First-principles data

With r2SCAN+rVV10, we obtain for SnS₂ in I-42d an effective hole mass mh* along the direction of largest mass of 1.46 m₀, a VB1–VB2 splitting at the VBM of 0.17 eV, a closest approach in energy of the next band to the lowest conduction band in the vicinity of the CBM of 1.01 eV and a smallest separation ΔE_min to the next band for near-edge hole states of 0.08 eV.
Calculations on Bi₃SBr₃ in C2/m with r2SCAN+rVV10 yield an effective hole mass mh* along the direction of largest mass of 5.68 m₀, a VB1–VB2 splitting at the VBM of 0.03 eV, a closest approach in energy of the next band to the lowest conduction band in the vicinity of the CBM of 0.62 eV and a smallest separation ΔE_min to the next band for near-edge hole states of 0.00 eV.
Calculations on NiCr2S4 in C2/m with r2SCAN yield an effective hole mass mh* along the direction of largest mass of 3.34 m₀, a VB1–VB2 splitting at the VBM of 0.84 eV, a closest approach in energy of the next band to the lowest conduction band in the vicinity of the CBM of 0.82 eV and a smallest separation ΔE_min to the next band for near-edge hole states of 0.15 eV.
Calculations on Cu₂HgSiSe₄ in I-42m with r2SCAN yield an effective hole mass mh* along the direction of largest mass of 0.78 m₀, a VB1–VB2 splitting at the VBM of 0.02 eV, a closest approach in energy of the next band to the lowest conduction band in the vicinity of the CBM of 1.76 eV, a smallest separation ΔE_min to the next band for near-edge hole states of 0.00 eV and a max(⟨me*⟩, ⟨mh*⟩) of 0.77 m₀.
With r2SCAN, we obtain for HgPSeS2 in P-1 an effective hole mass mh* along the direction of largest mass of 3.37 m₀, a VB1–VB2 splitting at the VBM of 0.51 eV, a closest approach in energy of the next band to the lowest conduction band in the vicinity of the CBM of 0.66 eV and a smallest separation ΔE_min to the next band for near-edge hole states of 0.34 eV.
Calculations on KMnSb in P4/nmm with r2SCAN+rVV10 (remark: or more) yield an effective hole mass mh* along the direction of largest mass of 50 m₀.
Calculations on α-MnTe with r2SCAN+rVV10 yield an effective hole mass mh* along the direction of largest mass of 0.64 m₀, a VB1–VB2 splitting at the VBM of 0.00 eV, a closest approach in energy of the next band to the lowest conduction band in the vicinity of the CBM of 0.83 eV and a smallest separation ΔE_min to the next band for near-edge hole states of 0.00 eV. In the lab, it shows a hole mass of 0.3 m_e (hexagonal, single crystal, 6e+18 carriers per cm³, 100 K, p-type, from thermopower and resistivity).
With r2SCAN, we obtain for InSnSeCl in Pmn2₁ an effective hole mass mh* along the direction of largest mass of 2.06 m₀, a valence-band DOS effective mass of 0.63 m₀, a VB1–VB2 splitting at the VBM of 0.40 eV and a smallest separation ΔE_min to the next band for near-edge hole states of 0.07 eV.
With r2SCAN+rVV10, we obtain for LiCrTiS₄ in P2/m an effective hole mass mh* along the direction of largest mass of 10.23 m₀, a VB1–VB2 splitting at the VBM of 0.02 eV, a closest approach in energy of the next band to the lowest conduction band in the vicinity of the CBM of 0.27 eV and a smallest separation ΔE_min to the next band for near-edge hole states of 0.00 eV.
With r2SCAN, we obtain for Al₂Te₅ in C2/m an effective hole mass mh* along the direction of largest mass of 1.56 m₀, a VB1–VB2 splitting at the VBM of 0.49 eV, a closest approach in energy of the next band to the lowest conduction band in the vicinity of the CBM of 0.35 eV, a smallest separation ΔE_min to the next band for near-edge hole states of 0.20 eV and an electron effective mass averaged in the layer plane from r2SCAN of 0.46 m₀.
Calculations on Sr₂SiP₄ in I-42d with r2SCAN+rVV10 yield an effective hole mass mh* along the direction of largest mass of 2.60 m₀, a VB1–VB2 splitting at the VBM of 0.61 eV, a closest approach in energy of the next band to the lowest conduction band in the vicinity of the CBM of 0.25 eV, a smallest separation ΔE_min to the next band for near-edge hole states of 0.46 eV and an n-type Fermi surface complexity factor Nv*K* of 4.2.
Calculations on Ca4GeS5 in P21/m with r2SCAN+rVV10 (remark: or more) yield an effective hole mass mh* along the direction of largest mass of 50 m₀.
Calculations on Cs₂TlSbI₆ in C2/m with r2SCAN+rVV10 yield an effective hole mass mh* along the direction of largest mass of 0.23 m₀, a VB1–VB2 splitting at the VBM of 1.35 eV, a closest approach in energy of the next band to the lowest conduction band in the vicinity of the CBM of 0.04 eV, a smallest separation ΔE_min to the next band for near-edge hole states of 1.26 eV and a max(⟨me*⟩, ⟨mh*⟩) of 0.27 m₀.
With r2SCAN, we obtain for KLi₂SbS₄ in I-42m an effective hole mass mh* along the direction of largest mass of 2.78 m₀, a VB1–VB2 splitting at the VBM of 0.05 eV, a minimum same-k energy spacing from the lowest conduction band to the next near the conduction band minimum of 1.66 eV, a smallest separation ΔE_min to the next band for near-edge hole states of 0.03 eV, an energy separation between the CBM and the opposite-spin conduction band edge of 0.00 eV and an energy separation between the VBM and the opposite-spin valence band edge of 0.00 eV.
Calculations on SrMg₅Sb₂As₂ in P-3m1 with r2SCAN+rVV10 yield an effective hole mass mh* along the direction of largest mass of 3.56 m₀, a VB1–VB2 splitting at the VBM of 0.00 eV, a closest approach in energy of the next band to the lowest conduction band in the vicinity of the CBM of 0.12 eV, a smallest separation ΔE_min to the next band for near-edge hole states of 0.00 eV and a limited density-of-states mass mde for electrons of 1.59 m₀.
With r2SCAN+rVV10, we obtain for NaGe₂H₂(OH) in R-3m (remark: or more) an effective hole mass mh* along the direction of largest mass of 50 m₀.
With r2SCAN+rVV10, we obtain for ScCr₂Ga in Fm-3m an effective hole mass mh* along the direction of largest mass of 0.81 m₀, a VB1–VB2 splitting at the VBM of 0.00 eV, a closest approach in energy of the next band to the lowest conduction band in the vicinity of the CBM of 0.27 eV and a smallest separation ΔE_min to the next band for near-edge hole states of 0.00 eV.
Calculations on Sr₃O₂I₂ in C2/m with r2SCAN+rVV10 (remark: or more) yield an effective hole mass mh* along the direction of largest mass of 50 m₀.
Calculations on In₄SnTeI₄ in I4 with r2SCAN+rVV10 yield an effective hole mass mh* along the direction of largest mass of 0.37 m₀, a VB1–VB2 splitting at the VBM of 0.71 eV, a closest approach in energy of the next band to the lowest conduction band in the vicinity of the CBM of 0.24 eV, a smallest separation ΔE_min to the next band for near-edge hole states of 0.49 eV, an energy separation between the CBM and the opposite-spin conduction band edge of 0.00 eV and an energy separation between the VBM and the opposite-spin valence band edge of 0.00 eV.
With r2SCAN+rVV10, we obtain for LiFeS₂ in I-42d an effective hole mass mh* along the direction of largest mass of 1.33 m₀, a VB1–VB2 splitting at the VBM of 0.15 eV, a closest approach in energy of the next band to the lowest conduction band in the vicinity of the CBM of 0.25 eV and a smallest separation ΔE_min to the next band for near-edge hole states of 0.07 eV.
Calculations on InTeI in P2₁/c with r2SCAN+rVV10 yield an effective hole mass mh* along the direction of largest mass of 2.65 m₀, a VB1–VB2 splitting at the VBM of 0.09 eV, a closest approach in energy of the next band to the lowest conduction band in the vicinity of the CBM of 0.09 eV and a smallest separation ΔE_min to the next band for near-edge hole states of 0.00 eV.
With r2SCAN+rVV10, we obtain for RbICl4 in C2/c an effective hole mass mh* along the direction of largest mass of 4.65 m₀, a VB1–VB2 splitting at the VBM of 0.32 eV, a closest approach in energy of the next band to the lowest conduction band in the vicinity of the CBM of 0.02 eV, a smallest separation ΔE_min to the next band for near-edge hole states of 0.04 eV, an energy separation between the CBM and the opposite-spin conduction band edge of 0.00 eV and an energy separation between the VBM and the opposite-spin valence band edge of 0.00 eV.
Calculations on SnSe in P2₁/m with r2SCAN yield an effective hole mass mh* along the direction of largest mass of 1.15 m₀, a VB1–VB2 splitting at the VBM of 0.65 eV, a closest approach in energy of the next band to the lowest conduction band in the vicinity of the CBM of 0.26 eV, a smallest separation ΔE_min to the next band for near-edge hole states of 0.35 eV, a smallest hole effective mass mh* parallel to the layers from r2SCAN of 0.07 m₀ and a r²SCAN valence-band effective mass ratio in the layer plane (heaviest to lightest direction) of 15.2. In experiments on SnSe (orthorhombic, Pnma), the hole mass is 0.15 m_e (density-of-states).
Calculations on ZnAlSbSe in Pmm2 with r2SCAN+rVV10 yield an effective hole mass mh* along the direction of largest mass of 2.03 m₀, a VB1–VB2 splitting at the VBM of 0.97 eV, a closest approach in energy of the next band to the lowest conduction band in the vicinity of the CBM of 1.25 eV, a smallest separation ΔE_min to the next band for near-edge hole states of 0.50 eV and a max(⟨me*⟩, ⟨mh*⟩) of 0.32 m₀.
With r2SCAN+rVV10, we obtain for CaI₂ in P-3m1 an effective hole mass mh* along the direction of largest mass of 1.97 m₀, a VB1–VB2 splitting at the VBM of 0.24 eV, a closest approach in energy of the next band to the lowest conduction band in the vicinity of the CBM of 1.61 eV, a smallest separation ΔE_min to the next band for near-edge hole states of 0.18 eV and an average in-plane me* of 0.56 m₀.
Calculations on SrCrMoS₄ in Pm with r2SCAN+rVV10 yield an effective hole mass mh* along the direction of largest mass of 1.56 m₀, a VB1–VB2 splitting at the VBM of 0.71 eV, a closest approach in energy of the next band to the lowest conduction band in the vicinity of the CBM of 0.10 eV and a smallest separation ΔE_min to the next band for near-edge hole states of 0.55 eV.
With r2SCAN, we obtain for ThMn₂SiAs₄ in I-42m an effective hole mass mh* along the direction of largest mass of 0.62 m₀, a VB1–VB2 splitting at the VBM of 0.71 eV, a closest approach in energy of the next band to the lowest conduction band in the vicinity of the CBM of 0.41 eV and a smallest separation ΔE_min to the next band for near-edge hole states of 0.14 eV.
With r2SCAN, we obtain for AgNO₃·H₂O in C2 (remark: or more) an effective hole mass mh* along the direction of largest mass of 50 m₀.
With r2SCAN+rVV10, we obtain for TlCaYSe₃ in Imm2 an effective hole mass mh* along the direction of largest mass of 3.58 m₀, a VB1–VB2 splitting at the VBM of 1.49 eV, a closest approach in energy of the next band to the lowest conduction band in the vicinity of the CBM of 0.28 eV and a smallest separation ΔE_min to the next band for near-edge hole states of 1.42 eV.
With r2SCAN, we obtain for In₃BS₃ in P2₁/m an effective hole mass mh* along the direction of largest mass of 2.03 m₀, a VB1–VB2 splitting at the VBM of 0.33 eV, a closest approach in energy of the next band to the lowest conduction band in the vicinity of the CBM of 0.54 eV, a smallest separation ΔE_min to the next band for near-edge hole states of 0.02 eV and a max(⟨me*⟩, ⟨mh*⟩) of 1.01 m₀.
Calculations on CdZnSi₂As₄ in I-4 with r2SCAN+rVV10 yield an effective hole mass mh* along the direction of largest mass of 0.47 m₀, a VB1–VB2 splitting at the VBM of 0.11 eV, a closest approach in energy of the next band to the lowest conduction band in the vicinity of the CBM of 0.09 eV, a smallest separation ΔE_min to the next band for near-edge hole states of 0.04 eV, an energy separation between the CBM and the opposite-spin conduction band edge of 0.00 eV and an energy separation between the VBM and the opposite-spin valence band edge of 0.00 eV.
Calculations on Zn₂P₂S₆ in C2/m with r2SCAN yield an effective hole mass mh* along the direction of largest mass of 12.14 m₀, a VB1–VB2 splitting at the VBM of 0.78 eV, a minimum same-k energy spacing from the lowest conduction band to the next near the conduction band minimum of 1.22 eV and a smallest separation ΔE_min to the next band for near-edge hole states of 0.44 eV.